Computed values

crystal	symmetry	method	elastic Debye temperature [K]
tetragonal GaMg₂AgSe₄	I-42m	DFT-PBEsol	217.7